* Cd2ZnSTe2 [Imm2], (010) surface, 4.3 Å film: LDA mean nearest-neighbour distance 2.503 angstrom, film thickness (nucleus to nucleus) 3.989 angstrom, shortest nearest-neighbor distance 2.338 angstrom
* Pt2GeSi, (001) film, about 7 Å thick (on the ordered crystal's own axes), with V for the outermost Ge: PBEsol mean nearest-neighbour distance 2.406 angstrom, thickness between the outermost atoms 5.474 angstrom, nearest-neighbor distance between a substituted site and the rest of the film 2.588 angstrom
* Cd3SSeTe [Cm], (010) facet, 6.5 Å thick layer: PBEsol mean nearest-neighbour distance 2.555 angstrom, film thickness (nucleus to nucleus) 4.965 angstrom, shortest nearest-neighbor distance 2.459 angstrom
* ZnSe (zinc selenide), film, in (110) orientation,, about 8 Å thick, with tellurium in place of the outermost selenium: PBEsol mean nearest-neighbour distance 2.435 angstrom, thickness between the outermost atoms 6.893 angstrom, nearest-neighbor distance between a substituted site and the rest of the film 2.533 angstrom
* CdPSe3 [R-3], sheet, 2 layers: rev-vdW-DF2 mean nearest-neighbour distance 2.340 angstrom, thickness between the outermost atoms 10.29 angstrom, mean layer spacing 6.712 angstrom
* Ti2SiGe [C2/m], (010) surface, 5.5 Å film: PBE mean nearest-neighbour distance 2.639 angstrom, film thickness (nucleus to nucleus) 3.943 angstrom, shortest nearest-neighbor distance 2.566 angstrom
* Al5PAs4 [Imm2], (100) facet, 8.0 Å thick layer: PBE mean nearest-neighbour distance 2.417 angstrom, film thickness (nucleus to nucleus) 6.570 angstrom, shortest nearest-neighbor distance 2.339 angstrom
* TiNbSi4 [Amm2], (010) facet, 3.5 Å thick layer: PBEsol mean nearest-neighbour distance 2.464 angstrom, film thickness (nucleus to nucleus) 3.171 angstrom, shortest nearest-neighbor distance 2.367 angstrom
* CoNiSi2 [Pmn2_1], (100) facet, 6.3 Å thick layer: PBEsol mean nearest-neighbour distance 2.208 angstrom, film thickness (nucleus to nucleus) 4.533 angstrom, shortest nearest-neighbor distance 2.174 angstrom
* Mg3Lu [Pm-3m], (111) facet, 7.8 Å thick layer: LDA mean nearest-neighbour distance 3.155 angstrom, film thickness (nucleus to nucleus) 5.263 angstrom, shortest nearest-neighbor distance 3.138 angstrom
* Li2TaNbO6 [Amm2], (010) surface, 9.8 Å film: PBEsol mean nearest-neighbour distance 1.884 angstrom, film thickness (nucleus to nucleus) 9.138 angstrom, shortest nearest-neighbor distance 1.764 angstrom
* 2H-WS2 [P63/mmc], sheet, 2 layers: rev-vdW-DF2 mean nearest-neighbour distance 2.416 angstrom, thickness between the outermost atoms 9.372 angstrom, mean layer spacing 6.218 angstrom
* B20 RuGe [P2_13], (001) facet, 4.8 Å thick layer: PBEsol mean nearest-neighbour distance 2.393 angstrom, film thickness (nucleus to nucleus) 3.077 angstrom, shortest nearest-neighbor distance 2.393 angstrom
* Bi4Sb4Se3STe8, two-dimensional (2D) nanosheet: PBEsol mean nearest-neighbour distance 2.930 angstrom, thickness between the outermost atoms 7.310 angstrom, cell length a 8.392 angstrom, average distance from Se to its 3 nearest neighbors 2.859 angstrom, average distance from S to its 3 nearest neighbors 2.742 angstrom
* HfTiSi2 [Pmn2_1], (100) facet, 9.2 Å thick layer: PBEsol mean nearest-neighbour distance 2.486 angstrom, film thickness (nucleus to nucleus) 7.556 angstrom, shortest nearest-neighbor distance 2.384 angstrom
* TiNbC [P3m1], (11-20) facet, 7.6 Å thick layer: PBEsol mean nearest-neighbour distance 2.064 angstrom, film thickness (nucleus to nucleus) 6.026 angstrom, shortest nearest-neighbor distance 2.012 angstrom